First-principles data

Task: estimate the LC-ωPBE-D3(BJ)/SMD//B3LYP-D4 result for the aqueous cleavage of the Ge-Ge bond of GeH2(GeH3)-GeH3 (a cluster model of germanium) by two HF (3 further explicit waters, etchant at 1 mol/L, its parts already together, direct path with no adduct) (remark: this method missed its lab check; the change with temperature is unreliable; ωB97M-V's barriers for Ge and SiGe are far above those from measured etch rates).
Answer: log10 of the Eyring rate per bond in s⁻¹ (80 °C, 1 mol/L of preassociated etchant) -14.4

Q: What does LAK on r2SCAN geometries give for an O atom (bonded to 2 In and 1 Ga; 3.37 Å from the defect) at interstitial H (charge +1; as a hydroxyl; nearest metals Ga at 2.4 Å, Ga at 2.6 Å, In at 2.7 Å, In at 2.8 Å and Ga at 2.9 Å) in a-InGaZnO₄ (cooling rate 270 K/ps) (remark: such values missed their lab check; a learned potential made the glass)?
A: The quadrupole coupling C_Q of ¹⁷O is 2.71 MHz.